* boron at the (10-11)[1-210] symmetric tilt grain boundary in hcp ruthenium, one segregated atom for every 0.66 nm² of boundary: RPBE (remark: the same calculation in r2SCAN missed its lab check) E_seg at the most stable segregation site, relative to an interstitial site in bulk Ru (negative if bound) -0.46 eV